First-principles data

formula & space group & theory & remark & result \\
\hline
ZrSiO4 & R-3m & rigid-ion Morse (force field) & doubtful: the cell is unstable against strain in DFT & single-crystal elastic constant C11 318.9 GPa; single-crystal elastic constant C12 217.0 GPa; single-crystal elastic constant C13 259.7 GPa; single-crystal elastic constant C33 441.7 GPa; single-crystal elastic constant C44 251.3 GPa \\
RhNiAs & #129 & PET-OMat-S (machine-learned potential) & - & E$_{f}$ -0.38 eV/atom \\